First-principles data

Na8Ga26N25 in No. 156, wavelength: 633, thickness: 10 | r2SCAN | a* value 10 | CIE b* -14 | chroma C* 17 | total solar absorptance of a smooth, flat surface 61 % | visible light transmission (VLT) at 10 nm film thickness 91 % | spectral bandwidth of optical hyperbolicity 0.18 eV
AgBiSeS in No. 36 | HSE06 | calculated band gap 1.6 eV
melilite-type Na2LiBe2F7 | r2SCAN | clamped-ion dielectric permittivity ε(∞) 1.78 | lowest optical phonon frequency 34 cm^-1 | frequency of the highest optical mode at the Γ point (LO–TO splitting included) 1026 cm^-1 | 1/ε∞ − 1/ε_0 0.405
TiSiAs in No. 129 | a learned potential, harmonic, on a structure that the potential relaxed and DFT didn't | MLIP-predicted lowest ω_opt(Γ) (< 0 if imaginary) 121 cm^-1 | ω_max(Γ) (MLIP, no LO-TO splitting) 393 cm^-1 | minimum phonon frequency over cell-doubling q-points with a machine-learned interatomic potential (negative values denote imaginary frequencies) 77 cm^-1 | frequency of the most unstable phonon mode with a machine-learned interatomic potential (negative, or 0 if all modes are stable) 0 cm^-1 | phonon ω_max (MLIP) 436 cm^-1 | first moment of the normalised phonon DOS from a machine-learned potential 238 cm^-1